Calculated properties

a-Si3N4 with 4.3 NH2/nm² and 4.3 NH/nm², (dimethylamino)dimethyl(octyl)silane adsorbed, 2.33 nm² cell
functional: r2SCAN+rVV10
remark: one patch of a glass that a learned potential made; the slab has a lower form
minimum interatomic distance between N of the adsorbed molecule and H of the substrate surface: 2.21 angstrom
total Bader charge of the adsorbed molecule: -0.02 e